First-principles data

crystal  symmetry  system  theory  remark  result
BaLaNO  R3m  (11-20) surface, 5.7 Å film  DFT (r2SCAN)  -  ionization energy 2.19 eV
tetragonal MgTi2Mo(110) surface  P4/mmm, No. 123  thickness t = 9.1 Å  DFT (r2SCAN)  -  surface energy 1.90 J/m2
orthorhombic Sc4ZrNi2Bi  Fmmm, No. 69  Sb substitutional on Bi, on 1 of 4 sublattice sites  DFT (r2SCAN)  -  substitution energy -0.72 eV
BaSr2Mg2In2  R-3m  -  DFT (PBEsol)  -  elastic constant C33 22.90 GPa; elastic constant C44 17.76 GPa; Poisson's ratio (Hill average) 0.213; longitudinal speed of sound in a polycrystal 3.330 km/s; transverse speed of sound in a polycrystal 2.012 km/s; elastic Debye temperature 203.7 K
Pd7GaAs2  I4/mmm  -  DFT (PBEsol)  -  bulk modulus 171 GPa
orthorhombic MnS (manganese sulfide)  Cmc21, No. 36  N substitutional on S, on 1 of 16 sublattice sites  DFT (LDA)  doubtful: it includes the strain energy of another functional's geometry  substitution energy 0.37 eV
Ba2Ag5BiS6  C2/m  -  DFT (PBEsol)  -  shear modulus (Hill average) 22.16 GPa; Young's modulus (Hill average) 59.25 GPa; Poisson's ratio (Hill average) 0.337
trigonal ordered Mg0.125Cd0.125Zn0.75O  P3m1, No. 156  neutral O vacancy (site 4 of 4), vs. pure elements, 32 atoms/cell  r2SCAN+rVV10  doubtful: it includes the strain energy of another functional's geometry  defect formation energy 3.78 eV
hexagonal ordered PtTe0.5Se0.5  P-6m2, No. 187  -  LDA (VWN)  -  density of states within about 0.4 eV of the Fermi level 0.565 states/eV per atom
hexagonal Co6BGe2  P-62m, No. 189  -  DFT (r2SCAN)  doubtful  energy of formation -0.04 eV/atom
orthorhombic K5H4F(100) surface  Immm, No. 71  thickness t = 3.9 Å  HISS  -  computed band gap 3.79 eV
orthorhombic FeCo3Pd3  Imm2, No. 44  -  DFT (r2SCAN)  -  net moment 1.38 μB/atom
rhombohedral Y2InP  R-3m, No. 166  neutral Y on the In site, 28-atom host supercell  HSEsol  -  density of states within about 0.4 eV of the Fermi level 0.447 states/eV per atom
tetragonal Hf5NbFe4(101) surface  P4/mmm, No. 123  thickness t = 12.2 Å  hybrid DFT (HSE06)  doubtful  density of states within about 0.2 eV of the Fermi level 0.372 states/eV per atom
monoclinic Cd3Zn3S2Te3Se  Pm, No. 6  -  DFT (r2SCAN)  -  volume 27.4 Å³/atom
Cr12SnSi3  Fm-3  -  DFT (PBEsol)  -  volume 11.7 Å³/atom
orthorhombic Ba4PdAg3  Pmm2, No. 25  Au substitutional on Pd, on 1 of 4 sublattice sites  DFT (r2SCAN)  -  substitution energy -0.43 eV
gamma2-Mn5Al8  R3m  Mo substituting for Mn (next to 7 Al and 5 Mn), 1 in 10  r2SCAN+rVV10  -  density of states within about 0.4 eV of the Fermi level 0.497 states/eV per atom; spin polarisation near the Fermi level -20.74 %; net spin moment of the cell 26.89 μB; largest spin moment on one atom 3.320 μB
Fe5Al6  Immm  (001) surface, 5.9 Å film  DFT (PBEsol)  -  net moment 0.52 μB/atom
monoclinic CaPd6In6  C2/m, No. 12  neutral Ca on the In site (6-fold site), 26-atom host supercell  rev-vdW-DF2  -  density of states within about 0.4 eV of the Fermi level 0.467 states/eV per atom
orthorhombic MgCd2SSe2  Imm2, No. 44  -  hybrid DFT (HSE06)  -  lattice constant a 4.232 Å; lattice constant b 12.73 Å; lattice constant c 5.969 Å
SrCuTaS4  P21/m  Mg substituting for Cu, 1 in 4  DD-RSH-CAM  -  computed widest gap near the Fermi level 2.117 eV; computed gap between filled and empty levels 1.721 eV; net spin moment of the cell 1 μB; largest spin moment on one atom 0.495 μB
tetragonal Nb5Se4(110) surface  I4/m, No. 87  thickness t = 20.9 Å  HSE03  -  work function 3.76 eV
NaRhSe2  R-3m  -  DFT (r2SCAN)  -  energy of formation -0.84 eV/atom